Computed values

Hf3CoRu2B3 (Amm2) by PBEsol (remark: doubtful: the average over energy may be far from the value at the Fermi level itself, and can even change the other way) -> DOS near EF (about ±0.2 eV) 0.255 states/eV per atom
CdNiSeTe (No. 160) by PET-OMat-S (machine-learned potential) -> lowest zone-centre optic mode frequency (negative when imaginary) 35.85 cm^-1
Ga3AlSb4 (Amm2), +1% uniaxial strain along [010] by PBE (remark: doubtful: the gap is so narrow that the bands may be crossed or inverted) -> calculated smallest valence-to-conduction band gap at the same k-point 0.034 eV
WMoTe4 (C2/m), +1.6% uniaxial strain along [001] by rev-vdW-DF2 -> mean atomic volume 25.7 Å³ per atom
BaCaZr2O6 (Amm2) by TPSS -> CBM effective mass 0.74 m_0
CuCrS2 (copper chromium disulfide) (No. 166), uniaxial [0001] strain of -3%, laterally clamped by MACE-MPA-0 (machine-learned potential) -> strain energy 14.54 meV atom⁻¹, σ (uniaxial, tension positive) -8.650 GPa
La8Se (No. 189) by PBEsol -> length of lattice vector a 9.459 angstrom, cell parameter along the c axis 3.774 angstrom, calculated density 6.758 g/cm3, mean nearest-neighbour distance 3.309 angstrom
NbWS4, sheet, +1.6% in-plane biaxial strain by GFN1-xTB (tight binding) -> DOS near EF (about ±0.2 eV) 0.867 states/eV per atom, strain energy 5.382 meV atom⁻¹, mean normal membrane stress (tension positive) 1.495 N/m
Ti2ZrCN2 (No. 156), -2% strain applied along the [1-100] axis by r2SCAN -> length of lattice vector a 3.073 angstrom, cell parameter along the c axis 7.643 angstrom, calculated density 5.960 g/cm3, mean nearest-neighbour distance 2.146 angstrom, shortest C–neighbor distance in the first coordination shell 2.129 angstrom, first-shell C bond distance (max.) 2.264 angstrom
MnAuNiIn (F-43m), +1.12% shear strain between [110] and [001] by vdW-DF -> magnetic moment 1.00 μ_B/atom
Al5InN4As2 (No. 8), +1.2% strain applied along the [001] axis by PBEsol -> mean atomic volume 14.6 Å³ per atom
Ni2WSb (Fm-3m) by PBE -> calculated density 12.08 g/cm3, mean nearest-neighbour distance 2.663 angstrom, length of lattice vector a 6.150 angstrom, avg. NN distance at the W site (8 neighbors) 2.663 angstrom
Sr2HfTiO6 (No. 87) by r2SCAN (remark: doubtful) -> CBM effective mass 0.81 m_0
ordered In0.25Ga0.75P (No. 8), +3.6% biaxial strain parallel to (100) by PET-MAD-S 1.6 (machine-learned potential) -> mean atomic volume 22.7 Å³ per atom
ordered Si0.125Ge0.875 (No. 38) by r2SCAN -> mean atomic volume 22.5 Å³ per atom
InAlPSb (No. 25), uniaxial [001] strain of -3%, laterally clamped by PBE -> calculated band-gap energy 0.45 eV
ZnGa2S2Se2 (No. 5) by SevenNet-l3i5 (machine-learned potential) -> mean atomic volume 23.4 Å³ per atom
MoSnS2Se2, sheet by vdW-DF-cx -> calculated band-gap energy 0.00 eV
RuZr2N3 (No. 164) by PET-OMAD-S (machine-learned potential) (remark: without LO-TO splitting) -> highest Γ-point phonon frequency 578 cm^-1
ordered Zr0.25Ti0.75O2 (No. 65) by PBE -> mean atomic volume 11.3 Å³ per atom
KLaTi2O6 (No. 123) by r2SCAN -> mean atomic volume 12.0 Å³ per atom
CaRuO2S (No. 123) by PBE -> E_form -1.29 eV atom⁻¹
GaP (R-3m) by PBE -> elastic-constant Debye temperature TD 422.4 K; vs measured: GaP (F-43m): Debye temperature 444 K (from elastic constants)
wurtzite gallium arsenide, -1.2% biaxial strain parallel to (0001) by PBE -> calculated band-gap energy 0.25 eV; vs measured: unstrained GaAs (phase not stated): band gap 1.42 eV (298 K, direct, high purity)